crystal; symmetry; system; method; remark; result
m-HfO2; -; defect pair of substitutional Sn on the Hf site and an interstitial Li atom (Sn(Hf)–Li(i)), N↑ − N↓ equivalent to 0 μB at q = +1 and 1 μB at q = 0; r2SCAN; "one charge is never the lowest (negative U); from an extrapolated curve; such barriers missed their lab check, and real ones can be far lower"; "classical electron-capture energy barrier from the crossing of the configuration-coordinate curves, initial charge +1 0.01 eV; activation barrier for capture of an electron at charge +1, Marcus model 0.02 eV"
β-Ga2O3; C2/m; N on O's site next to a vacancy of Ga, on the Ga site with 4 O neighbours at a mean 1.84 Å and the O site with 3 Ga neighbours at a mean 1.87 Å, net spin 0 μB at charge -2 and 1 μB at charge -3; HSE06; "one charge is never the lowest (negative U); a lower electronic state was found; the pair isn't bound at some charges; one vibration describes it poorly; from an extrapolated curve; such barriers missed their lab check, and real ones can be far lower"; "classical electron-capture energy barrier from the crossing of the configuration-coordinate curves, initial charge -2 0.60 eV; activation barrier for capture of an electron at charge -2, Marcus model 0.27 eV"
ordered Hf0.5Zr0.5O2; Pc, #7; substitutional Sr on the Hf site (Sr(Hf)), N↑ − N↓ equivalent to 1 μB at q = +1 and 0 μB at q = 0; HISS; "the same atoms are lower as another defect; such barriers missed their lab check, and real ones can be far lower"; "classical electron-capture energy barrier from the crossing of the configuration-coordinate curves, initial charge +1 2.50 eV; activation barrier for capture of an electron at charge +1, Marcus model 2.48 eV"
3C-SiC; -; substitutional Ag on the Si site (Ag(Si)), N↑ − N↓ equivalent to 3 μB at q = 0 and 2 μB at q = -1; HISS; "the spin is unsure; from an extrapolated curve; such barriers missed their lab check, and real ones can be far lower"; classical electron-capture energy barrier from the crossing of the configuration-coordinate curves, initial charge 0 0.26 eV